Calculated properties

[r²SCAN-D4/SMD//B3LYP-D4] H2O2 oxidation of the Si-Si bond in Si(OH)3-Si(OH)3, a cluster model of silicon, in water, with 3 extra water molecules treated explicitly, 1 mol L⁻¹ etchant, oxidation via a multistep mechanism (remark: this method missed its lab check): ΔG of the reactant complex vs. separated reactants (25 °C) = 4.8 kJ mol⁻¹, ΔG(INT) vs. separated reactants (adduct, 25 °C) = 58.2 kJ mol⁻¹, G_rel of TS2 (Si–O formation, Si–Si and O–O scission, 2 × H transfer, 25 °C, zero at isolated reactants) = 38.8 kJ mol⁻¹, G(product complex) − G(separated reactants) at 25 °C = -587.7 kJ mol⁻¹
[r²SCAN+rVV10] clean (-111)-oriented monoclinic HfO2 surface, N atom (in C8H24N4Ta; bonded to 2 C and Ta; N-C 1.45 to 1.46 Å, N-Ta 2.02 Å) of the adsorbed product of the step Ta(NMe2)5 → Ta(NMe2)4* + NMe2*, surface concentration Γ = 0.76 nm⁻² (remark: the product may have lower forms): height z (z = 0 at the top heavy atom of the adsorbate-free surface) = 2.4 Å
[DFT (r2SCAN)] orthorhombic IrSi in Pnma, Cl_{i} migration, highest-energy transition state for [010] diffusion, Cl with 3 Si and 2 Ir nearest neighbours, displaced host Si: shortest Cl-Si interatomic distance = 2.11 Å, shortest Cl-Ir interatomic distance = 2.31 Å, Cl–vacancy distance (vacancy on the nearest ideal Si site) = 1.27 Å, chlorine hopping distance = 0.93 Å
[r²SCAN ΔSCF on r²SCAN+rVV10 geometries] bare β-Ga2O3(010), surface Ga atom (bonded to 3 O, and to O of the adsorbate; level with the adsorbate-free surface's top heavy atom) beside the adsorbed product of the step H2O → OH* + H* (H2O dissociates at a bond to H), coverage 0.73 per nm² (remark: its lab check passed, but had no case like this; the surface is metastable, as it has a lower form; its calibration, in a metal, may not carry over; the product may have lower forms): Ga 2p3/2 core ionization energy (relative to the vacuum level of the surface with no adsorbate, calibrated using one experimental peak) = 1123.30 eV
[r²SCAN-D4//ωB97X-D3(BJ)] gas-phase dissociative ionization e⁻ + Zr(OMe)4(NHMe2) → Zr(OMe)3(NHMe2) + OCH3⁺ (rearranged) + 2 e⁻ (remark: not checked against measurements): 0 K thermochemical limit for the reaction = 12.03 eV
[r²SCAN+rVV10] Li/Si co-substituted wurtzite AlN with cation-site fractions of 4.17% Li and 8.33% Si, zero external stress, single Al42Si4Li2N48 SQS cell, concerted ferroelectric switching via layered hexagonal geometry (remark: this method missed its lab check; real films switch at far lower fields): intrinsic switching field from the maximum slope of the energy path, forward = 31.7 MV/cm, intrinsic coercive field for backward switching, from the steepest slope of the energy path = 32.0 MV/cm
[hybrid DFT (HSE06)] interstitial O near the interface of amorphous HfO2 on amorphous InGaZnO4, 0.8 Å into the amorphous InGaZnO4 from interface 2, bonded to 1 Hf + 1 In + 1 O at charge +1, bonded to 1 Ga + 2 Hf at charge -2 (remark: one site in one model; one charge is only metastable; the glass itself may hold the carrier; includes a wider rearrangement of the stack; the defect moves or rebonds away from this site; its depth differs with its charge; this method missed its lab check): trap energy E_T − E_V for the 0/-1 transition, with respect to the a-InGaZnO4 valence band = 3.60 eV, trap level (0/-1) below E_C of a-InGaZnO4 = -0.98 eV, trap energy E_T − E_V for the 0/-1 transition, with respect to the a-HfO2 valence band = 3.07 eV, trap level (0/-1) below E_C of a-HfO2 = 2.48 eV
[LAK on r²SCAN geometries] amorphous In-Ga-Zn oxide (In:Ga:Zn = 3:1:1), O atom (bonded to 3 In, 1 Ga and 1 Zn at 2.09 to 2.29 Å), defect-free, quenched sample 7 (remark: such values missed their lab check; a learned potential made the glass): ¹⁷O quadrupole coupling constant (C_Q) = 1.38 MHz